{"compound": "MgYCu2 intermetallic", "space_group": "#225", "system": "(1 1 0) slab, 9.3-Å-thick slab", "method": "DFT-HSE06", "computed band gap E_g [eV]": 0.00}
{"compound": "h-yttrium indate", "method": "DFT-HSE06", "remark": "doubtful: it includes the strain energy of another functional's geometry", "ΔH_f [eV atom⁻¹]": -2.74}
{"compound": "beryllium zinc telluride BeZnTe2", "space_group": "#8", "method": "DFT-HSE06", "lattice constant a [Å]": 13.77, "lattice constant b [Å]": 4.150, "cell parameter along the c axis [Å]": 7.241, "mass per unit volume [g/cm³]": 5.370, "mean NN distance [Å]": 2.495, "conventional unit cell angle β [°]": 99.67}
{"compound": "WRh6Sn", "space_group": "P4/mmm", "system": "neutral Rh vacancy (next to 8 Rh and 4 Sn), 32-atom cell", "method": "DFT-HSE06", "DOS near E_F (about ±0.4 eV) [states/eV per atom]": 0.389}